Calculated properties

Compound  Method  Result
barium sulfide (100) (Fm-3m) on a lithium fluoride (100) (Fm-3m) substrate  r2SCAN+rVV10 with HSE06 band edges  VBO (BaS relative to LiF) 4.70 eV; CBO (BaS relative to LiF) -4.08 eV
gallium antimonide (110) (F-43m) on a germanium monosulfide (100) (Pnma) substrate  r2SCAN+rVV10 with HSE06 band edges  VBO (GaSb relative to GeS) 0.46 eV; CBO (GaSb relative to GeS) -0.61 eV